NbPd3 on GaN(10-10) was studied in DFT (r2SCAN), where its specific interfacial energy equals 1.23 J/m².

Within r2SCAN+rVV10, the Pd(111)/PbO(001) interface is found to have an interlayer distance at the interface of 2.36 Å.

Pnma Ni2Si(100) on C2/c YNbO4(010) was studied in r2SCAN+rVV10 with HSE06 band edges (remark: this method failed a lab check: a barrier's change between two metals on one substrate), where its Ec − EF at the interface equals 0.83 eV and its EF − Ev at the interface equals 4.35 eV.

Within r2SCAN+rVV10 with HSE06 band edges, the GeSe/InSe vdW heterojunction is found to have a conduction band offset (GeSe relative to InSe) of 0.881 eV.

TiSi deposited on Si(100), with segregated W was studied in r2SCAN with HSE06 band edges (remark: this method failed its lab check), where its Ec − EF at the interface equals 0.43 eV and its EF − Ev at the interface equals 0.69 eV.

GaN/In0.1875Al0.1875Ga0.625N grown on GaN(0001) was studied in HSE06 + SOC (remark: this method failed a lab check: barrier for holes), where its valence band offset (GaN relative to In0.1875Al0.1875Ga0.625N) equals -0.049 eV.

Within DFT (r2SCAN), Al substituting for Ge at the NiGe(001)/Ge(001) interface (1.03 x 10^14 cm^-2) (remark: the contact is strongly strained; an idealized interface; this method failed its lab check) is found to have an interface segregation energy E_seg with respect to bulk Ge of -0.80 eV, a ΔE_seg (NiGe bulk → interface) of -0.07 eV and a partitioning energy (bulk NiGe minus bulk Ge) of -0.73 eV.

R-3c AlF3(10-14) on P-4m2 AlInAs2(112) [zincblende (110)] was studied in r2SCAN+rVV10 with HSE06 band edges, where its valence band offset (AlF3 relative to AlInAs2) equals -7.22 eV and its conduction band offset (AlF3 relative to AlInAs2) equals 2.13 eV.

Within r2SCAN+rVV10 with HSE06 band edges, a Pm-3m ScPd3(111)/R-3m Al4C3(0001) stack (remark: this method failed a lab check: a barrier's change between two metals on one substrate) is found to have an Ec − EF at the interface of 0.78 eV and an EF − Ev at the interface of 1.36 eV.

a Fm-3m PtSn2(111)/I-42m Cu2WS4(001) stack was studied in r2SCAN+rVV10 with HSE06 band edges (remark: this method failed a lab check: a barrier's change between two metals on one substrate), where its Ec − EF at the interface equals 0.49 eV and its EF − Ev at the interface equals 1.81 eV.

Within DFT (r2SCAN), Nb deposited on GaSb(100) is found to have a specific interfacial energy of 0.53 J/m².

Within r2SCAN+rVV10, F-43m ScAuSn(110) on Ibam Ba2ZnAs2(010) is found to have a work of separation per unit area of 0.74 J/m², a d_min (film–substrate) of 2.70 Å and an interfacial dipole shift of 2.31 eV.